Computed values

According to r2SCAN+rVV10, the reaction O-H* + SiMe2(nOct)(NMe2) → O-SiMe2(nOct)* + HNMe2 (SiMe2(nOct)(NMe2) = (dimethylamino)dimethyl(octyl)silane) on amorphous HfO2 with 6.7 OH per nm² (2.39 nm² cell) (remark: one patch of a glass that a learned potential made) has a Si-O distance of the bond formed in the reaction, in the product geometry of 1.67 Å.